Simulation summary

Ca₂LaGa₆ (P-31m), neutral missing calcium atom, 54-atom cell, from the pure elements; HSE06 (remark: doubtful: it includes the strain energy of another functional's geometry); formation enthalpy 3.32 eV
Sc2HfNiCu2Al3 (Amm2), (010) surface, 17.9 Å film; optB86b-vdW; E_vac − E_F 3.73 eV
SrZnB₂O₅ (C2); HSE06; calculated largest eigenvalue gap in the neighborhood of the Fermi level 5.531 eV; calculated electronic gap between occupied and empty levels 5.531 eV
Zr₄SiC₂ (Cmcm); LDA; density of states N(E) averaged over approximately E_F ± 0.4 eV 0.507 states/eV per atom
SrPt₂Ge (P6₃/mmc); MACE-MPA-0 (machine-learned potential); C44 26.05 GPa; polycrystalline Poisson's ratio ν (Hill average) 0.310; longitudinal wave velocity of the polycrystalline aggregate 3.498 km s⁻¹; polycrystalline shear wave velocity 1.835 km s⁻¹; θ_D from elastic constants 217.4 K
In₃GaP₃As (Amm2), neutral gallium on the arsenic site, 32-atom cell; r²SCAN; average outward displacement of the defect's nearest neighbors 0.007 Å; maximum atomic displacement in the host lattice 0.138 Å
CaPt₃P(100) surface (I4mm), 4.0 Å film; r²SCAN; mean distance to the closest neighbouring atom 2.372 Å; z_max − z_min of the slab's atomic positions 3.794 Å; shortest interatomic distance 2.226 Å
AgHg₂AlS₄ (Ama2); r²SCAN; heat of formation -0.49 eV/atom
BaTlSb (P6₃mc); PET-OMat-S (machine-learned potential); heat of formation -0.67 eV/atom
Al3GaTe10 (P1); r2SCAN0 (remark: doubtful: it includes the strain energy of another functional's geometry); mixing energy relative to Al₂Te₅ and Ga₂Te₅ in the C2/m structure 0.578 meV/atom
Ag₄Ga₃ (Fmm2); r²SCAN; density of states N(E) averaged over approximately E_F ± 0.4 eV 0.321 states/eV per atom
Ga₆Al₂NP₇ (R3m), phosphorus-site sulfur (site 3 of 7), 1 in 21; HSE06; calculated electronic gap between occupied and empty levels 0.000 eV
Sr₄O₃F₂(010) surface (C2/m), 7.2 Å film; HSEsol; calculated band gap 3.11 eV
CoNi₂Ga₃(101) surface (P4/mmm), 10.7 Å film; r2SCAN+rVV10 (remark: doubtful: it includes the strain energy of another functional's geometry); specific surface energy 2.13 J/m^2
ThAu₂In(110) surface (Fm-3m), 12.5 Å film; OFR2; density of states N(E) averaged over approximately E_F ± 0.2 eV 0.594 states/eV per atom
Ga₅Al₃P₅As₃ (P1), aluminum-site silicon (next to 1 As, 1 Ga and 2 P), 1 in 6; SevenNet-0+D3(BJ) (machine-learned potential); substitutional energy 0.36 eV
Fe₆ZrGe₄ (R-3m); GGA-PBEsol (remark: not the ground state); C13 84.83 GPa; C33 269.3 GPa; C44 52.20 GPa; largest local magnetic moment (spin contribution) 1.758 μB; polycrystalline Poisson's ratio ν (Hill average) 0.306; longitudinal wave velocity of the polycrystalline aggregate 5.549 km s⁻¹
RbKMg2BiSb (Imm2); WC; electron effective mass 0.09 m_e
MgLa2Pt3Sn4 (C222), Ga substituting for Sn (site 3 of 3), 1 in 12; HSE06 (remark: doubtful: it includes the strain energy of another functional's geometry); substitutional energy 0.08 eV
hexagonal LaH₃O₃(0001) surface, 9.5 Å film; HSE06; specific surface energy 0.57 J/m^2
MgCu₂(10-10) surface (P6₃/mmc), 12.8 Å film; HSE06; E_vac − E_F 3.72 eV
Sc5Pt4Ga (P4/mmm), Hg substituting for Ga, 1 in 4; PET-MAD-S 1.6 (machine-learned potential); substitutional energy 0.27 eV
Mg₃Au₁₂In (P4/mmm), neutral gold on the magnesium site (site 1 of 2), 32-atom cell; SG4; density of states N(E) averaged over approximately E_F ± 0.4 eV 0.321 states/eV per atom
SrRh₂Sn₂(100) surface (P4/nmm), 4.5 Å film; r2SCAN+SOC; density of states N(E) averaged over approximately E_F ± 0.2 eV 0.471 states/eV per atom